| compound | case | theory | remark | result |
|---|---|---|---|---|
| TiN (100), bare | RuO4 adsorbed on a full inhibitor layer of 2,2,6,6-tetramethyl-3,5-heptanedione (enol) (bound by Hthd → C11H19O2* + ½ H2; 1.7 per nm²), 1.78 nm² cell | r²SCAN+rVV10 | its electronic state is in doubt | shortest adsorbate–surface O–Ti distance (O of the adsorbate, Ti of the surface) 1.77 Å; height of the precursor Ru atom above the topmost heavy atom of the undisturbed layer -2.6 Å; Bader charge of the adsorbate -2.09 e |
| bare C54 TiSi2(001) surface | (cyclopentadienyl)trimethoxohafnium adsorbed, 1.57 nm² cell | r²SCAN+rVV10 | the slab has a lower form | shortest adsorbate–surface O–Ti distance (O of the adsorbate, Ti of the surface) 1.96 Å; shortest adsorbate–surface Hf–Si distance (Hf of the adsorbate, Si of the surface) 2.79 Å; maximum Hf-O bond strain in the molecule on adsorption 14 %; Bader charge of the adsorbate -0.32 e |